Simulation summary

## MnFe3Co (Cmmm)
PET-OMat-S (machine-learned potential) results
lowest Γ-point phonon frequency excluding acoustic modes (imaginary reported as negative): 83.85 cm-1

## Mg2HgZnSe2S2 (C2)
HSE06 results
mean atomic volume: 24.4 Å³ per atom

## Li4BaBi2 (R-3m), (10-10) facet, 5.6 Å film
r2SCAN results
remark: doubtful: the cells may differ in a second way, such as a distortion that only some of them made, so their differences needn't come from the stated change
computed minimum direct band gap: 0.777 eV

## InAlI4 (P21/m), neutral I self-interstitial (I_i), 24-atom cell
optB88-vdW results
remark: doubtful
total magnetic moment per cell: 0.000 μ_B
maximum atom-resolved spin moment: 0.000 μ_B